Formula  Case  Theory  Remark  Binding energy Eb of the molybdenum 3d5/2 level with respect to the Fermi energy after calibration to one experimental line [eV]  XPS chemical shift of Mo 3d5/2 from the substrate component [eV]
Mo(110)-(2×1) with 0.5 ML of O in threefold hollow sites  surface Mo atom (bonded to 2 O and 10 Mo, and to O of the adsorbate; 1.1 Å below the adsorbate-free surface's top heavy atom) beside intact adsorbed tBuCOOH, coverage 0.89 per nm²  PBEsol ΔSCF on r2SCAN+rVV10 geometries  its lab check passed, but had no case like this  228.34  0.45